{"compound": "alpha-ZrSi", "space_group": "Pnma", "system": "(100) surface, 13.9 Å film", "method": "r²SCAN", "mean density of states in a window of roughly ±0.2 eV centred on E_F [states/eV per atom]": 0.491}
{"compound": "MgZnTe₂", "space_group": "P3m1", "system": "(112̄0) face, d_slab = 6.6 Å", "method": "HSE06@PBE", "calculated minimum direct band gap [eV]": 3.156}
{"compound": "ScAlB2N4", "space_group": "P3m1", "method": "r²SCAN", "remark": "doubtful: it includes the strain energy of another functional's geometry", "ΔE_mix vs. P3m1 AlBN₂ and P3m1 ScBN₂ [meV atom⁻¹]": 28.38}
{"compound": "PbSnOF₂", "space_group": "Pmmn", "system": "(100) face, d_slab = 15.9 Å", "method": "SevenNet-0 (machine-learned potential)", "surface energy γ [J/m²]": 0.20}